Calculated properties

1. V$_6$PdPtSi$_2$Ge$_2$ (space group Pm): r2SCAN density 8.150 g/cm³, average distance from each atom to its closest neighbor 2.490 Å, unit-cell edge length a 5.308 Å, cell parameter along the b axis 4.056 Å, c lattice constant 7.670 Å, cell angle beta (conventional cell) 93.84 degrees